crystal; space group; case; functional; remark; result
Nb₃CN₂; Immm, No. 71; V_Nb[0] defect (site 1 of 2), 30-atom cell; GGA-PBEsol; -; density of states N(E) averaged over approximately EF ± 0.4 eV 0.370 states/eV per atom
VZnLa₂O₆; R3̄, No. 148; Cu_Zn defect, 1 in 4; HSE; doubtful; "calculated max. energy gap near EF 1.101 eV; calculated E_LUMO − E_HOMO 1.101 eV; total magnetization of the cell 3 μ_B; max. atomic spin moment ms 0.940 μ_B"
Pd₇W; I4/mmm, No. 139; Au_Pd defect (next to 8 Pd and 4 W), 1 in 28; HISS; -; density of states N(E) averaged over approximately EF ± 0.4 eV 0.523 states/eV per atom
Al₈Cu₂IrRu; P422, No. 89; V_Cu[0] defect (next to 8 Al and 2 Ir), 48-atom cell, from the pure elements; r²SCAN; -; defect formation enthalpy ΔHf 1.1 eV
ZnNiAs(001) surface; P4/nmm, No. 129; 22.1 Å film; LDA; doubtful: it includes the strain energy of another functional's geometry; surface energy per unit area 1.1 J/m2
Pb₂FeLiO₆; R3, No. 146; -; HSE; -; "density of states N(E) averaged over approximately EF ± 0.4 eV 0.092 states/eV per atom; spin polarisation in the vicinity of the Fermi level -93.29 %; max. atomic spin moment ms 0.987 μ_B"
NaSe(112̄0) surface; P6₃/mmc, No. 194; 9.3 Å film; HISS; -; calculated minimum vertical band gap 2.099 eV
Fe₂Si₃; P3̄m1, No. 164; Ru_Fe defect, 1 in 18; r²SCAN; -; density of states N(E) averaged over approximately EF ± 0.4 eV 0.580 states/eV per atom
CoIr₂; C2/m, No. 12; Mn_Co defect, 25% Mn; r²SCAN; -; "density of states N(E) averaged over approximately EF ± 0.4 eV 0.982 states/eV per atom; spin polarisation in the vicinity of the Fermi level 1.50 %; total magnetization of the cell 9.858 μ_B; max. atomic spin moment ms 3.524 μ_B"
ordered In₀.₅Ga₀.₅As₀.₅Sb₀.₅; Pmm2, No. 25; -; PET-MAD-S 1.6 (machine-learned potential); -; cell volume per atom 29 A^3/atom
Mg3BN3; P4/mmm; Au substituting for Mg (5-fold site), 1 in 24; r²SCAN+rVV10; -; max. atomic spin moment ms 0.153 μ_B
Ba2OTe; P4/nmm; Br substituting for O, 1 in 8; GGA-PBEsol; -; ΔE_sub 2.9 eV